A Ga atom (neighbours O at 1.86, 1.87, 1.96 and 2.18 Å; H at 1.55 Å; nearest metal Ga at 2.77 Å; 1.55 Å from the defect) at interstitial H (charge -1; as H on metal; nearest metals Ga at 1.6 Å, Ga at 2.1 Å, Ga at 2.5 Å, Ga at 3.0 Å and Ga at 3.7 Å) in amorphous oxide of Ga and Zn in the atomic ratio 5:1 was studied in HSE06 on r2SCAN geometries (remark: such values missed their lab check; a learned potential made the glass; usually not the lowest form at this charge; includes a lasting rearrangement of the glass), where its C_Q (e²qQ/h) of ⁷¹Ga equals -26.7 MHz and its quadrupolar asymmetry equals 0.36.
Within LAK on r2SCAN geometries, a Ga atom (bonded to 4 O; 2.98 Å from the defect) at an O vacancy holding one H (charge -1; as H on metal; the missing O was bonded to 2 Ga and 1 Zn; nearest metals Ga at 1.3 Å, Ga at 1.7 Å, Zn at 2.1 Å, Ga at 3.0 Å and Ga at 3.5 Å) in a-InGaZnO (In:Ga:Zn = 1:4:1) (remark: such values missed their lab check; a learned potential made the glass; metals trap two of the electrons, and in HSE06 such forms are almost never as stable as charge +1) is found to have a C_Q (e²qQ/h) of ⁷¹Ga of -17.1 MHz.
A Ga atom (bonded to 4 O; 3.01 Å from the defect) at interstitial H (charge +1; as a hydroxyl; nearest metals Ga at 2.4 Å, Ga at 2.4 Å, Ga at 2.8 Å, Ga at 3.0 Å and Ga at 3.3 Å) in a-Ga2O3 was studied in LAK on r2SCAN geometries (remark: such values missed their lab check; a learned potential made the glass), where its C_Q (e²qQ/h) of ⁷¹Ga equals 32.9 MHz.
A Ga atom (bonded to 4 O; 3.66 Å from the defect) at an O vacancy holding two H (charge +2; as one H on metal and a hydroxyl; the missing O was bonded to 1 In and 2 Zn; nearest metals Zn at 1.9 Å, Zn at 2.0 Å, In at 2.1 Å, In at 3.3 Å and Ga at 3.4 Å) in amorphous In-Ga-Zn oxide (In:Ga:Zn = 3:1:2) was studied in LAK on r2SCAN geometries (remark: such values missed their lab check; a learned potential made the glass), where its C_Q (e²qQ/h) of ⁷¹Ga equals -9.8 MHz.
A Ga atom (neighbours O at 1.82, 1.84 and 1.90 Å; H at 1.57 Å; nearest metal In at 3.04 Å; 1.57 Å from the defect) at an O vacancy holding one H (charge +1; as H on metal; the missing O was bonded to 2 In and 2 Ga; nearest metals In at 1.9 Å, Ga at 2.0 Å, In at 2.1 Å, Ga at 2.9 Å and Ga at 3.6 Å) in amorphous oxide of In and Ga in the atomic ratio 2:1 was studied in DFT-r2SCAN (remark: such values missed their lab check; a learned potential made the glass; includes a lasting rearrangement of the glass), where its C_Q (e²qQ/h) of ⁷¹Ga equals 18.8 MHz and its quadrupolar asymmetry equals 0.29.
A Ga atom (bonded to 4 O; 3.12 Å from the defect) at interstitial H (charge -1; as a hydroxyl; nearest metals Ga at 2.4 Å, In at 2.7 Å, Ga at 2.8 Å, Ga at 3.1 Å and Ga at 3.2 Å) in amorphous oxide of In and Ga in the atomic ratio 1:2 was studied in HSE06 on r2SCAN geometries (remark: such values missed their lab check; a learned potential made the glass; metals trap two of the electrons, and in HSE06 such forms are almost never as stable as charge +1; includes a lasting rearrangement of the glass), where its C_Q (e²qQ/h) of ⁷¹Ga equals -29.8 MHz.
A Ga atom (bonded to 4 O; 2.29 Å from the defect) at an O vacancy (charge +2; the missing O was bonded to 2 In, 1 Ga and 1 Zn; nearest metals Zn at 2.2 Å, Ga at 2.3 Å, In at 2.5 Å, In at 2.5 Å and Ga at 3.2 Å) in a-InGaZnO (In:Ga:Zn = 4:1:1) was studied in DFT-r2SCAN (remark: such values missed their lab check; a learned potential made the glass; includes a lasting rearrangement of the glass), where its C_Q (e²qQ/h) of ⁷¹Ga equals 16.9 MHz and its quadrupolar asymmetry equals 0.88.
A Ga atom (bonded to 4 O; 3.14 Å from the defect) at an O vacancy (charge +2; the missing O was bonded to 4 Zn; nearest metals Zn at 2.2 Å, Zn at 2.6 Å, Zn at 2.8 Å, Ga at 3.1 Å and Zn at 3.3 Å) in amorphous oxide of Ga and Zn in the atomic ratio 1:2 was studied in DFT-r2SCAN (remark: such values missed their lab check; a learned potential made the glass; includes a lasting rearrangement of the glass), where its C_Q (e²qQ/h) of ⁷¹Ga equals 18.0 MHz and its quadrupolar asymmetry equals 0.75.
A Ga atom (bonded to 4 O; 2.95 Å from the defect) at an O vacancy holding one H (charge +1; as H on metal; the missing O was bonded to 4 Zn; nearest metals Zn at 1.9 Å, Zn at 2.0 Å, Zn at 2.0 Å, Zn at 2.4 Å and Zn at 3.1 Å) in amorphous oxide of Ga and Zn in the atomic ratio 1:5 was studied in LAK on r2SCAN geometries (remark: such values missed their lab check; a learned potential made the glass), where its C_Q (e²qQ/h) of ⁷¹Ga equals 12.3 MHz.
Within LAK on r2SCAN geometries, a Ga atom (bonded to 4 O; 2.67 Å from the defect) at an O vacancy (charge +2; the missing O was bonded to 3 Ga; nearest metals Ga at 2.3 Å, Ga at 2.4 Å, Ga at 2.7 Å, Zn at 2.9 Å and Ga at 3.1 Å) in amorphous oxide of Ga and Zn in the atomic ratio 2:1 (remark: such values missed their lab check; a learned potential made the glass; includes a lasting rearrangement of the glass) is found to have a C_Q (e²qQ/h) of ⁷¹Ga of -20.5 MHz.
A Ga atom (bonded to 4 O; 3.72 Å from the defect) at an O vacancy holding two H (charge 0; as two H on metals; the missing O was bonded to 2 Ga and 1 Zn; nearest metals Ga at 1.8 Å, Zn at 2.0 Å, Zn at 3.0 Å, Zn at 3.1 Å and Ga at 3.2 Å) in amorphous Ga-Zn oxide (Ga:Zn = 1:1) was studied in HSE06 on r2SCAN geometries (remark: such values missed their lab check; a learned potential made the glass; includes a lasting rearrangement of the glass), where its C_Q (e²qQ/h) of ⁷¹Ga equals -16.7 MHz.
Within HSE06 on r2SCAN geometries, a Ga atom (bonded to 4 O; 2.67 Å from the defect) at interstitial H (charge -1; as a hydroxyl; nearest metals Zn at 2.6 Å, Zn at 2.6 Å, Zn at 2.6 Å, Ga at 2.7 Å and Zn at 2.7 Å) in a-InGaZnO (In:Ga:Zn = 1:3:6) (remark: such values missed their lab check; a learned potential made the glass; metals trap two of the electrons, and in HSE06 such forms are almost never as stable as charge +1; includes a lasting rearrangement of the glass) is found to have a C_Q (e²qQ/h) of ⁷¹Ga of -18.2 MHz.
Within HSE06 on r2SCAN geometries, a Ga atom (bonded to 4 O; 2.72 Å from the defect) at interstitial H (charge -1; as H on metal; nearest metals Ga at 1.6 Å, Ga at 2.7 Å, Ga at 2.9 Å, Zn at 3.2 Å and Zn at 3.4 Å) in a-InGaZnO (In:Ga:Zn = 1:2:1) (remark: such values missed their lab check; a learned potential made the glass; usually not the lowest form at this charge) is found to have a C_Q (e²qQ/h) of ⁷¹Ga of -16.8 MHz.
Within DFT-r2SCAN, a Ga atom (neighbours O at 1.84, 1.86 and 1.93 Å; H at 1.58 Å; nearest metal In at 2.90 Å; 1.58 Å from the defect) at an O vacancy with one H 6.0 Å away (charge -1; as H on metal; the missing O was bonded to 1 In and 2 Ga; the metals nearest to the vacant site are In at 2.0 Å, Zn at 2.3 Å, Ga at 2.5 Å, Ga at 3.0 Å and In at 3.1 Å) in amorphous In-Ga-Zn oxide (In:Ga:Zn = 2:3:1) (remark: such values missed their lab check; a learned potential made the glass; it may ionize in a larger cell; metals trap two of the electrons, and in HSE06 such forms are almost never as stable as charge +1; the sign means little, as η is near 1) is found to have a C_Q (e²qQ/h) of ⁷¹Ga of -20.7 MHz and a quadrupolar asymmetry of 0.92.
A Ga atom (bonded to 4 O at 1.80 to 1.87 Å) in amorphous oxide of In and Ga in the atomic ratio 1:1 (no defects, quench #7) was studied in DFT-r2SCAN (remark: such values missed their lab check; a learned potential made the glass), where its C_Q (e²qQ/h) of ⁷¹Ga equals -19.2 MHz and its quadrupolar asymmetry equals 0.66.
Within DFT-r2SCAN, a Ga atom (bonded to 4 O at 1.81 to 1.93 Å) in amorphous oxide of In and Ga in the atomic ratio 3:1 (no defects, quench #5) (remark: such values missed their lab check; a learned potential made the glass; the sign means little, as η is near 1) is found to have a C_Q (e²qQ/h) of ⁷¹Ga of 17.5 MHz and a quadrupolar asymmetry of 0.91.